Calculated properties

We ran r2SCAN meta-GGA on complex of one Si atom on an Pd site and one Pd vacancy in palladium silicide (Pd2Si) [P-62m] (remark: this method missed its lab check on diffusion in compounds; its lowest form is 2 × Pd vacancy plus Si interstitial; may not be converged with the cell's size; may depend on the cell's size; the crystal distorts easily, so it may depend on the cell) and found that its effective formation energy (stoichiometric crystal at 300 °C) is 2.33 eV.
When the gas-phase dissociative electron attachment e⁻ + InEt → In + C2H5⁻ is calculated with B2GP-PLYP-D3(BJ)//ωB97X-D3(BJ) (remark: not checked against measurements), the thermochemical threshold energy at 0 K is 2.28 eV.
We ran RPBE//rev-vdW-DF2 on acac-covered Al3Sc(111) with Al/Sc termination (2.03 nm² cell, acac: acetylacetonate) (remark: not checked against measurements; the surface itself rearranges) and found that its mean formation energy per adsorbate (3.4 per nm², against CH4(g), H2O(g) and H2(g)) is 5.84 eV.
When the reaction O(surface) + 2 HCl(g) → 2 Cl(surface) + H2O(g) on initially bare monoclinic HfO2 (-111) surface after exchanging 3.1 O nm⁻² for 2 Cl apiece (1.31 nm² supercell) is calculated with rev-vdW-DF2//r2SCAN+rVV10 (remark: not checked against measurements), the mean reaction energy (from zero up to this coverage) is -1.53 eV and the mean reaction energy (from 1.5 per nm² up to this coverage) is -1.06 eV.
We ran LAK with a full core hole on r2SCAN geometries on an O atom (of a hydroxyl; neighbours Zn at 2.05 Å (which has 4 O), Ga at 2.06 Å (5 O), In at 2.59 Å (6 O); H at 0.976 Å; 0.98 Å from the defect) at interstitial H (charge +1; as a hydroxyl; nearest metals Ga at 2.4 Å, Zn at 2.5 Å, Zn at 2.6 Å, In at 2.9 Å and Zn at 2.9 Å) in amorphous InGaZnO4 (cooled at 270 K/ps) (remark: such values missed their lab check; a learned potential made the glass; includes a lasting rearrangement of the glass) and found that its shift of the onset of the O K-edge absorption (relative to the same atom without the defect) is 1.68 eV and its shift of the centroid of the O K-edge absorption (relative to the same atom without the defect) is 0.95 eV.
When wurtzite AlN with Zr on 18.8% of the cation sites and compensating vacancies on 6.25% of the cation sites (stress-free, one quasi-random Al36Zr9N48 cell, single domain) is calculated with DFT-LDA (remark: not checked against measurements), the piezoelectric constant e33 is 2.20 C/m², the piezoelectric constant e31 is -0.61 C/m², the piezoelectric constant e15 is -0.33 C/m² and the piezoelectric constant e31,f of a clamped film is -1.71 C/m².
We ran r2SCAN+rVV10 on the band of the skeletal bend at CH bonded to two C and Ru (mixed with the bend of CH bonded to two C and Ru; skeletal bend at Ru bonded to five C and two O; the higher in wavenumber of 2 such; one mode per cell) at the reacting site after the step O-H* + RuCp2 → O-Ru(C5H5)* + CpH on α-cristobalite SiO2(101) slab bearing 4.9 single silanols (≡Si-OH) per square nanometer of surface (1.6 nm² surface cell) (remark: such values missed their lab check in r2SCAN+rVV10; the product may have lower forms) and found that its harmonic wavenumber is 824 cm-1.
We ran ωB97X-D3(BJ) on gaseous WCl3(OH)⁺ (doublet, cation of: trichloro(hydroxo)tungsten) and found that its zero-point energy is 0.470 eV, its lowest harmonic wavenumber is 88 cm-1 and its highest harmonic wavenumber is 3792 cm-1.
When the gas-phase dissociation Ga(dmae) → Ga + dmae (dmae: 2-dimethylaminoethoxo) is calculated with ωB97M-V//ωB97X-D3(BJ) (remark: not checked against measurements), the bond dissociation energy at 0 K is 4.39 eV.
When interstitial Zn in a-SiN:H with 20 at.% H (in charge state 0, mean value across supercells) is calculated with r2SCAN meta-GGA (remark: the glass is a bond-switching model), the Bader charge of Zn (at the transition state of migration) is 0.85 e, the net spin moment (at the transition state of migration) is 0 μB, the distance from Zn to its nearest atom (at the transition state of migration) is 1.76 Å and the strain energy of the glass (at the transition state of migration) is 4.94 eV.
We ran detailed balance with unit sticking on r2SCAN+rVV10//rev-vdW-DF2 on AlCl2F adsorbed on the Al/Ni-terminated NiAl(110) surface (remark: the same calculation in rev-vdW-DF2 missed its lab check on binding energies) and found that its log10 of the desorption rate constant in s⁻¹ (200 °C) is -3.5, its log10 of the desorption rate constant in s⁻¹ (300 °C) is 0.0 and its log10 of the desorption rate constant in s⁻¹ (400 °C) is 2.5.
We ran r2SCAN+rVV10 on polar Pca2₁ Hf0.5Zr0.5O2 containing Gd on 6.25% of cation sites together with compensating O-site vacancies on 1.56% of O sites (in-plane cell vectors of the polar phase's (111) plane scaled by +2% biaxial strain, own orientation of lowest energy, one special quasi-random Hf15Zr15Gd2O63 cell) and found that its effective coordination number of O is 3.3 and its mean bond length of O is 2.151 Å.